First-principles data

TiNb5N6 (space group Cmmm) was studied in SevenNet-0 (machine-learned potential), where its ΔEf equals -1.09 eV per atom. Within DFT-PBE, Hf1 Ta1 (space group Cmmm, orthorhombic) (on the lattice of HfZr) is found to have a mean nearest-neighbour distance of 3.099 Å and an average Ta-site bond length (10 nearest neighbors) of 3.123 Å.